{"compound": "Zr4Cu3", "space_group": "I4/mmm", "system": "(100) surface, 8.0 Å film", "method": "r²SCAN", "work function [eV]": 3.41}
{"compound": "MnAu2Sn6", "space_group": "Immm", "system": "(001) surface plane, thickness t = 7.1 Å", "method": "r²SCAN", "work function [eV]": 4.67}
{"compound": "Nb2Pt", "system": "thin film exposing the (101) face, ~12 Å thick, outermost Nb replaced by Hf", "method": "GGA-PBEsol", "work function [eV]": 4.05}
{"compound": "ZrTi3Nb3", "system": "thin film exposing the (001) face, ~15 Å thick, indexed on the ordered crystal's axes", "method": "r²SCAN", "work function [eV]": 3.25}
{"compound": "Mg6In2Ga", "space_group": "P-62m", "system": "(10-10) surface plane, thickness t = 13.9 Å", "method": "LDA", "work function [eV]": 4.16}
{"compound": "WCr", "space_group": "Imma", "system": "(001) surface plane, thickness t = 12.8 Å", "method": "r2SCAN+rVV10", "work function [eV]": 5.00}
{"compound": "VNi2Ga", "space_group": "P4/mmm", "system": "(110) surface plane, thickness t = 5.6 Å", "method": "r²SCAN", "work function [eV]": 4.62}
{"compound": "Ca3Ir2Ge4", "space_group": "C2/m", "system": "(010) surface plane, thickness t = 6.4 Å", "method": "vdW-DF3-opt2", "work function [eV]": 4.04}